Simulation summary

MgRh₂Pt in P4/mmm, no. 123
functional: LDA
electronic density of states near the Fermi level (within about 0.4 eV): 0.902 states/eV per atom

calcium nickel nitride (CaNiN) in P4₂/mmc, no. 131, Pd(Ni), 25% Pd doping
functional: HSE06
electronic density of states near the Fermi level (within about 0.4 eV): 0.373 states/eV per atom

Ti₅In₂Bi in I4/mmm, no. 139, Tl(In), substituted fraction x = 1/8
functional: HSE06
electronic density of states near the Fermi level (within about 0.4 eV): 0.584 states/eV per atom

ZrSnSe₄ in Pmn2₁, no. 31
functional: r²SCAN
electronic density of states near the Fermi level (within about 0.4 eV): 0.227 states/eV per atom

HfMoCr₄ in F4̄3m, no. 216
functional: r²SCAN
electronic density of states near the Fermi level (within about 0.4 eV): 0.986 states/eV per atom

LaPtPdAl₂ in P4/nmm, no. 129, v(Pt)×, supercell size: 30 atoms
functional: HSE06
electronic density of states near the Fermi level (within about 0.4 eV): 0.555 states/eV per atom

Mo₂IrRh₅ in Amm2, no. 38, v(Rh)× (site 3 of 3), supercell size: 32 atoms
functional: PBEsol
electronic density of states near the Fermi level (within about 0.4 eV): 0.767 states/eV per atom

B2 ruthenium monosilicide
functional: HSE06
electronic density of states near the Fermi level (within about 0.4 eV): 0.116 states/eV per atom

V₁₂NiSi₃ in Pmmm, no. 47
functional: HISS
electronic density of states near the Fermi level (within about 0.4 eV): 0.675 states/eV per atom

TiRh3 in Pm-3m, Pb substituting for Ti, 1 in 8
functional: r2SCAN+SOC
electronic density of states near the Fermi level (within about 0.4 eV): 0.819 states/eV per atom

Nb4VRu3 in Cmmm
functional: r²SCAN
electronic density of states near the Fermi level (within about 0.4 eV): 0.779 states/eV per atom
energy of mixing ΔE_mix (reference states: V₅Ru₃ and Nb₅Ru₃, both in space group Cmmm): 10.13 meV atom⁻¹

CaCu₃S₃ in R3̄, no. 148, Sr(Ca), substituted fraction x = 1/8
functional: PBEsol
electronic density of states near the Fermi level (within about 0.4 eV): 0.627 states/eV per atom

Ca₂IrInN in P4/mmm, no. 123, Pt(Ir), substituted fraction x = 1/6
functional: OFR2
electronic density of states near the Fermi level (within about 0.4 eV): 0.471 states/eV per atom

Al₃N₂As in I4̄m2, no. 119, with -0.75% equibiaxial strain parallel to (001) in the ordered crystal's frame
functional: vdW-DF-cx
electronic density of states near the Fermi level (within about 0.4 eV): 0.138 states/eV per atom

Ag₆SnSb in P4/mmm, no. 123, v(Sn)×, supercell size: 32 atoms
functional: AM05
electronic density of states near the Fermi level (within about 0.4 eV): 0.302 states/eV per atom

Y₆As₂SbBi₃ in P1̄, no. 2
functional: PBEsol
electronic density of states near the Fermi level (within about 0.4 eV): 0.199 states/eV per atom

MgRh₂NiN in P4/mmm, no. 123, Ga(Ni), substituted fraction x = 1/6
functional: vdW-DF2
electronic density of states near the Fermi level (within about 0.4 eV): 0.554 states/eV per atom

La₂Pt₆Zn in P3̄m1, no. 164
functional: HSE06
electronic density of states near the Fermi level (within about 0.4 eV): 0.254 states/eV per atom

TaWSe₄ in P6̄m2, no. 187, v(Ta)×, supercell size: 24 atoms
functional: rev-vdW-DF2
electronic density of states near the Fermi level (within about 0.4 eV): 0.303 states/eV per atom

Mg₂Ta₂Ir₃ in R3̄m, no. 166, Ru(Ir) (11-fold site), substituted fraction x = 1/12
functional: r2SCAN+SOC
electronic density of states near the Fermi level (within about 0.4 eV): 0.351 states/eV per atom

Ru₂Ni₅Ge₂Si₂ in P3m1, no. 156, Ru(Si)× (11-fold site), supercell size: 33 atoms
functional: HSE06
electronic density of states near the Fermi level (within about 0.4 eV): 0.407 states/eV per atom

Zr3Co2PtAl3 in P-62m, Rh substituting for Co, 1 in 6
functional: PBEsol
electronic density of states near the Fermi level (within about 0.4 eV): 0.590 states/eV per atom

W₃MoN₄ in Pmn2₁, no. 31
functional: LAK
electronic density of states near the Fermi level (within about 0.4 eV): 0.518 states/eV per atom

TaWMo₂N₄ in C2, no. 5, Nᵢ×, supercell size: 24 atoms
functional: PBEsol
electronic density of states near the Fermi level (within about 0.4 eV): 0.401 states/eV per atom